Computed values

Q: What does optB88-vdW on rev-vdW-DF2 geometries give for an ordered monolayer of the carboxylic acid C12H22O2 (R-COOH → RCOO* + ½ H2, R = undec-10-enyl) on clean TiN(100) surface (remark: this kind of calculation missed its lab check)?
A: The packing density with the lowest energy per molecule among 3.2, 3.74 and 4.48 is 4.48 molecules/nm².

Task: estimate the rev-vdW-DF2 result for an ordered monolayer of the carboxylic acid C13H10O2 (R-COOH → RCOO* + ½ H2, R = biphenyl-4-yl) on pristine (111) facet of Al (remark: this kind of calculation missed its lab check).
Answer: packing density with the lowest energy per molecule among 3.63, 4.15 and 4.84 4.84 molecules/nm²